First-principles data

DFT (r2SCAN) run on AgCuZrS3 (Cmcm) finished: high-frequency dielectric constant = 10.5, ionic part of the relative permittivity = 91.2, refractive index (RI) = 3.24, linear birefringence = 0.569, reflectance in the transparent region below the gap = 0.279, electronic polarizability = 20.3 Å³ per formula unit
DFT (r2SCAN) run on DyCo2B2 (I4/mmm) finished: rms thermal displacement of Dy atoms parallel to c at 298 K = 0.065 Å, rms displacement of Dy perpendicular to c at 298 K = 0.066 Å, rms thermal displacement of Co atoms parallel to c at 298 K = 0.064 Å, rms displacement of Co perpendicular to c at 298 K = 0.050 Å, rms thermal displacement of B atoms parallel to c at 298 K = 0.085 Å, rms displacement of B perpendicular to c at 298 K = 0.065 Å
r2SCAN+rVV10 and HSE06 run on C6H4Cl2N2NiO (P2/c) finished: high-frequency dielectric constant = 3.22, ionic part of the relative permittivity = 0.87, refractive index (RI) = 1.79, linear birefringence = 0.238, reflectance in the transparent region below the gap = 0.081, electronic polarizability = 18.5 Å³ per formula unit
HSE06+SOC run on 2H-gallium arsenide finished: thermopower S (undoped, T = 600 K) = -757 μV/K, thermopower S (undoped, T = 900 K) = -527 μV/K
DFT (r2SCAN) run on magnesium oxide (Fm-3m) finished: average longitudinal optical (LO) phonon energy = 89 meV
r2SCAN+SOC run on YSc(AsO4)2 (I-4m2), negative charge carriers (e⁻) finished: (PF/τ)_max (300 K, abs(S) ≥ 100 μV/K) = 6.4 ×10¹⁰ W/(m K² s)
HSE06+SOC run on LaInGeS4 (P2_1), hole transport finished: thermopower S with 1e+18 carriers/cm³ at 300 K = 524 μV/K, thermopower S with 1e+19 carriers/cm³ at 300 K = 328 μV/K, thermopower S with 1e+20 carriers/cm³ at 300 K = 150 μV/K, thermopower S with 1e+21 carriers/cm³ at 300 K = 35 μV/K
DFT (r2SCAN) run on chalcopyrite MgSiAs2 (I-42d) finished: mean onsite force constant of the magnesium atoms = 93 N/m, mean onsite force constant of the silicon atoms = 208 N/m, mean onsite force constant of the arsenic atoms = 164 N/m
r2SCAN+U and HSE06 run on Zn2MnF6 (R3) finished: C11 = 92.0 GPa, C12 = 47.0 GPa, C13 = 41.3 GPa, C33 = 87.0 GPa, C44 = 28.7 GPa, C14 = -4.8 GPa
HSE06+SOC run on cobalt phosphoselenide (Pbca), negative charge carriers (e⁻) finished: (PF/τ)_max (300 K) = 20 ×10¹⁰ W/(m K² s), (PF/τ)_max (600 K) = 52 ×10¹⁰ W/(m K² s), (PF/τ)_max (900 K) = 77 ×10¹⁰ W/(m K² s)
r2SCAN+rVV10 run on Na2SrMgBi2 (Pmc2_1) finished: mean onsite force constant of the sodium atoms = 25 N/m, mean onsite force constant of the strontium atoms = 61 N/m, mean onsite force constant of the magnesium atoms = 58 N/m, mean onsite force constant of the bismuth atoms = 68 N/m
r2SCAN+rVV10 run on Ba2AuBi (Fm-3m) finished: mean onsite force constant of the barium atoms = 47 N/m, mean onsite force constant of the gold atoms = 12 N/m, mean onsite force constant of the bismuth atoms = 63 N/m
r2SCAN+rVV10 run on K2PdCl4 (P4/mmm), at 300 K finished: wavenumber below which vibrational modes carry 50% of the heat current = 37 cm^-1, wavenumber below which vibrational modes carry 90% of the heat current = 111 cm^-1
HSE06+SOC run on perovskite strontium hafnium sulfide, negative charge carriers (e⁻) finished: thermopower S with 1e+18 carriers/cm³ at 300 K = -488 μV/K, thermopower S with 1e+19 carriers/cm³ at 300 K = -306 μV/K, thermopower S with 1e+20 carriers/cm³ at 300 K = -169 μV/K, thermopower S with 1e+21 carriers/cm³ at 300 K = -45 μV/K
HSE06+SOC run on Y2AgP2O (C2/m), negative charge carriers (e⁻) finished: thermopower S with 1e+18 carriers/cm³ at 300 K = -452 μV/K, thermopower S with 1e+19 carriers/cm³ at 300 K = -262 μV/K, thermopower S with 1e+20 carriers/cm³ at 300 K = -98 μV/K, thermopower S with 1e+21 carriers/cm³ at 300 K = -17 μV/K
r2SCAN+rVV10 run on Ba2HfTe2S2 (I4/mmm), T/K = 300 finished: intragrain lattice thermal conductivity along a for a grain size of 100 nm = 2.8 W/m-K, lattice thermal conductivity along the b axis within a single 100 nm grain = 2.8 W/m-K, c-axis lattice thermal conductivity of a single 100 nm grain = 0.89 W/m-K
r2SCAN+rVV10 run on Ag2HgGeTe3S (Cm) finished: upper limit of the phonon spectrum = 375 cm^-1, highest zone-centre LO frequency = 375 cm^-1, average phonon wavenumber = 119 cm^-1, Debye temperature from the mean phonon frequency = 228 K, max. phononic bandgap width = 109 cm^-1, zero-point vibrational energy = 22.1 meV per atom
DFT (r2SCAN) run on YGaIrO6 (P-31c), at 600 K finished: phononic part of the thermal conductivity for heat flow along the crystallographic a axis = 3.8 W/m-K, lattice thermal conductivity along the b axis = 3.8 W/m-K, lattice thermal conductivity along the c axis = 3.1 W/m-K
DFT (r2SCAN) run on L10 manganese aluminum finished: upper limit of the phonon spectrum = 362 cm^-1, average phonon wavenumber = 241 cm^-1, Debye temperature from the mean phonon frequency = 462 K, max. phononic bandgap width = 0 cm^-1, zero-point vibrational energy = 44.8 meV per atom, cV(298 K) = 0.541 J/(g K)
DFT (r2SCAN) run on Ca2Sb2O2Se3 (C2/m) finished: Frohlich constant for electrons = 1.43, electron polaron binding energy Ep = 34 meV, electron-polaron mass m_pol = 0.43 mₑ, dimensionless Fröhlich hole–phonon coupling constant = 1.29, binding energy of the hole polaron = 30 meV, hole polaron effective mass = 0.35 mₑ
DFT (r2SCAN) run on WAl12 (Im-3) finished: rms vibrational amplitude of tungsten along a single axis at T = 298 K = 0.055 Å, rms vibrational amplitude of aluminum along a single axis at T = 298 K = 0.085 Å
DFT (r2SCAN) run on CsLi2(OH)3 (P2_1/m) (remark: without LO-TO splitting) finished: highest Γ-point phonon frequency = 3822 cm^-1
DFT (r2SCAN) run on CdZn2S3 (Cc) (remark: signs depend on the cell's orientation) finished: nonlinear optical coefficient d33 = 13.2 pm/V, nonlinear optical coefficient d11 = -9.97 pm/V, nonlinear optical coefficient d12 = 9.78 pm/V, nonlinear optical coefficient d32 = -6.98 pm/V, nonlinear optical coefficient d31 = -6.88 pm/V, nonlinear optical coefficient d13 = 0.23 pm/V
r2SCAN+U run on NaCo(SO4)F·2H2O (P2_1/m) finished: phonon free energy Fph(50 K) = 146 meV per atom, phonon free energy Fph(100 K) = 145 meV per atom, phonon free energy Fph(200 K) = 136 meV per atom, phonon free energy Fph(298 K) = 122 meV per atom, phonon free energy Fph(600 K) = 51 meV per atom, phonon free energy Fph(1000 K) = -90 meV per atom
DFT (r2SCAN) run on BaGeSi3O9 (P-6c2), at 600 K finished: phonon thermal conductivity (κph) = 2.6 W/m-K, κ_lat without phonon-isotope scattering = 2.6 W/m-K, polycrystalline lattice thermal conductivity (100 nm grain size) = 2.3 W/m-K, lattice contribution to the thermal diffusivity = 0.92 mm²/s, volumetric specific heat at constant volume = 2.78 MJ/(m³ K), heat-capacity-weighted anharmonic phonon linewidth as a percentage of frequency = 3.4
DFT (r2SCAN) run on Ho2ZnS4 (Pnma), at 300 K finished: phononic part of the thermal conductivity for heat flow along the crystallographic a axis = 3.2 W/m-K, lattice thermal conductivity along the b axis = 4.7 W/m-K, lattice thermal conductivity along the c axis = 4.4 W/m-K
r2SCAN+rVV10 run on C7H7CaNO6 (C2/c) finished: phonon free energy Fph(50 K) = 184 meV per atom, phonon free energy Fph(100 K) = 183 meV per atom, phonon free energy Fph(200 K) = 176 meV per atom, phonon free energy Fph(298 K) = 166 meV per atom, phonon free energy Fph(600 K) = 111 meV per atom, phonon free energy Fph(1000 K) = -2 meV per atom
DFT (r2SCAN) run on triclinic zinc molybdate, T/K = 300 finished: ω at 50% κph accumulation (100 nm grains) = 43 cm^-1, ω at 90% κph accumulation (100 nm grains) = 230 cm^-1
r2SCAN+SOC run on WO2(SeO3) (Cc), electrons finished: (PF/τ)_max (300 K) = 26 ×10¹⁰ W/(m K² s), (PF/τ)_max (600 K) = 39 ×10¹⁰ W/(m K² s), (PF/τ)_max (900 K) = 45 ×10¹⁰ W/(m K² s)
r2SCAN+SOC run on MgHgSe2 (R3m) (remark: The undoped crystal's own electrons and holes change the coefficient by 10 μV/K or more up to 10¹⁸ per cm³ at 600 K and up to 10¹⁹ at 900 K, and the second set's often at heavier doping and lower temperature too. Those values, of which some even have their sign reversed, hang on the gap, and on giving electrons and holes the same relaxation time. r2SCAN usually makes a gap too narrow. HSE06 gives these bands a gap of 1.00 eV) finished: intrinsic carrier concentration at 300 K = 3.8e+13 cm^-3, intrinsic carrier concentration at 600 K = 4.2e+16 cm^-3, intrinsic carrier concentration at 900 K = 6e+17 cm^-3
DFT (r2SCAN) run on CaHf(BO3)2 (R-3), T/K = 600 finished: median free path of the heat carriers = 16 nm, median velocity of the phonons responsible for heat conduction = 3.0 km/s, median τ of heat-carrying phonons = 5.2 ps
DFT (r2SCAN) run on Na3WO4Cl (P4/nmm) finished: static relative permittivity = 6